DFT results

[r²SCAN] LiGaS2 in P212121: E_form = -1.15 eV per atom
[PBE] AgCeRu₂ in P4/mmm: E_form = -0.07 eV per atom
[r²SCAN] O₃Os in Pmmm: E_form = -1.06 eV per atom
[PBE] PdTb₂Tl in Fm3̄m: E_form = -0.54 eV per atom
[HSE06+D3] Li4NbSe2Cl3 in R3m: E_form = -1.77 eV per atom
[r²SCAN] EuHfO₃ in I4/mcm: E_form = -3.60 eV per atom
[PBE] F₆GePb in R3̄m: E_form = -2.43 eV per atom
[r2SCAN+rVV10] Br₂Cu₃O₄Sr₂ in I4/mmm: E_form = -1.69 eV per atom